With MVS, we obtain for YGaN2 (P-4m2) (-0.5% uniaxial strain along [100]) a theoretical smallest direct gap of 2.411 eV.

With DFT-PBEsol, we obtain for ordered Cd₀.₅Zn₀.₅Se (P-4m2) (+2% biaxial strain in the (001) plane) (remark: doubtful) a static dielectric constant of 12.1.

Calculations on palladium zinc antimonide (PdZnSb₂) (P-3m1) with DFT-HSE06 yield a formation energy of -0.32 eV/atom.

With PBE0-1/3, we obtain for GaGeTe (C2/m) (+1.5% uniaxial strain along [100]) a theoretical band gap of 1.63 eV.